Simulation summary

Within DD-RSH-CAM, a Ge-for-Ta substitution (Ge_Ta) in B-Ta2O5 (#15) (remark: this charge state isn't settled) is found to have an off-center distance of the Ge dopant, charge state +1 of 0.32 Å.